Simulation summary

## CuCl(110), top Cu atom (originally bonded to 3 Cl) carrying 1 OH (the surface has 1 Cl fewer), in-plane supercell area: 1.60 nm2
r2SCAN+rVV10 results
remark: the whole slab distorted, so it may not be the real surface
q_Bader(Cu): 0.63 e
combined Bader charge of the ligands: -0.60 e
distance the Cu atom is displaced outwards: -0.38 Å
shortest bond distance from the Cu atom to the surface: 2.14 Å
residual coordination number of the Cu atom to the surface: 2